When the LaRhSn(11-20) surface (P-62m) (terminated by La over 3 Rh) is calculated with r2SCAN, the workfunction is 3.33 eV.
We ran HSE06 on a F-for-Te substitution (FTe) in BaYCuTe3 (Cmcm) (site 8f at 0 0.36 0.56) and found that its (+1/0) level relative to the valence band maximum is 1.13 eV and its (+1/0) level's depth below the conduction band minimum is 0.03 eV.